Simulation summary

## MgGaAlTe4 in I-4
a fit to the RPA's screening (on r2SCAN's bands) results
screening parameter μ: 1.12 Å⁻¹